O vacancy near the SiO2/polar-GaN interfaces, interface 1, GaN (0001) (Ga face)/amorphous SiO2, d = 0.7 Å into the SiO2, site bonded to 2 Ga + 1 Si atoms by HSE06 (remark: one site in one model; this method missed its lab check) -> isotropic 69Ga hyperfine splitting constant of the atom bearing the most spin density, in the -1 charge state 3067.7 MHz
CHCHCHCHCHCH* dissociation to CHCHCHCHCHC* + H* on the (110) face of the γ phase of TiAl, Al-terminated by harmonic transition-state theory on optB88-vdW//rev-vdW-DF2 (remark: the same calculation in rev-vdW-DF2 missed its lab check on barriers) -> log10 kf(200 °C) in s⁻¹ 8.2, log10 kf(300 °C) in s⁻¹ 9.1, log10 kf(400 °C) in s⁻¹ 9.7, log10(k_rev/s⁻¹) at 300 °C, per site at unit coverages 2.9